First-principles data

With GGA-PBEsol, we obtain for Sn6Ge7Pb3 (space group Pm) (at 2 GPa) a cell volume per atom of 29.0 A^3/atom.
With r²SCAN, we obtain for ordered Cs0.5Rb0.5InBr2 (space group C2) (C2-ordered, unlike-pair fraction 67%) a cell volume per atom of 40.4 A^3/atom.
Calculations on D03 Mn3Ga with GGA-PBEsol yield a cell volume per atom of 11.7 A^3/atom.
Calculations on Sc4BAs2 (space group I4/mmm) with PET-OMAD-S (machine-learned potential) yield a cell volume per atom of 19.0 A^3/atom.
Calculations on C4Cl3CoO4Si (space group R3) with CHGNet 0.3.0+D3(BJ) (machine-learned potential) yield a cell volume per atom of 18.8 A^3/atom.
With GGA-PBEsol, we obtain for SnGe4Se5 (space group Immm) a cell volume per atom of 22.4 A^3/atom.
With PET-OMat-S (machine-learned potential), we obtain for Mg4Nb4FeRu3Ni4 (space group P-43m) a cell volume per atom of 14.7 A^3/atom.
With HSE, we obtain for In6NSb2PAs2 (space group Cm) (under biaxial strain of +1.2% in the (001) plane) a cell volume per atom of 27.7 A^3/atom.
Calculations on La2Cu2Au3 (space group C2/m) with LDA yield a cell volume per atom of 19.5 A^3/atom.
With r²SCAN, we obtain for MnNiS2O8 (space group P-3m1) a cell volume per atom of 11.5 A^3/atom.
With PET-OMAD-S (machine-learned potential), we obtain for HgIn4As4S (space group R3m) a cell volume per atom of 27.8 A^3/atom.
Calculations on AgIn5 (space group I4/mcm) with r²SCAN yield a cell volume per atom of 24.9 A^3/atom.
With GGA-PBEsol, we obtain for GeCrF6 (space group R-3) a cell volume per atom of 13.5 A^3/atom.
With SevenNet-0 (machine-learned potential), we obtain for TiCo7 (space group P-6m2) a cell volume per atom of 11.3 A^3/atom.
Calculations on Cu6MgGe (space group P4/mmm) with HISS (remark: doubtful: it relaxed to a cell whose proportions differ from the given one's by over 8%) yield a cell volume per atom of 13.0 A^3/atom.
With HSE06+D3(BJ), we obtain for LuTaS4 (space group P2/m) a cell volume per atom of 21.0 A^3/atom.